First-principles data

Q: What does r2SCAN+D3(BJ)-ATM give for Al3As2Sb (space group Pm)?
A: The calculated widest DOS gap near the Fermi level EF is 1.266 eV and the calculated energy gap between occupied and unoccupied states is 1.266 eV.

Task: estimate the MACE-MPA-0 (machine-learned potential) result for Ba2Sb2AsP3 (space group P1).
Answer: Voigt–Reuss–Hill shear modulus 14.99 GPa, VRH Young's modulus 38.78 GPa, largest normal-mode wavenumber at the simulation cell's Brillouin-zone center 302.6 cm^-1, enthalpy of mixing ΔH_mix from the C2/m end members BaSbAs2 and BaSbP2 7.680 meV atom⁻¹, ν (Hill average) 0.294 and polycrystalline longitudinal sound velocity 3.232 km s⁻¹